Computed values

Formula, System, Functional, Remark, Stable charge state q for EF anywhere in the Si0.75Ge0.25 band gap [e]
Ge on Si's site near the interface of SiO2 on Si0.75Ge0.25(001) strained to Si, "distance to interface 1 = 1.2 Å, in a-SiO2, O coordination number 4", HISS, one site in one model; shallow levels aren't counted, 0.00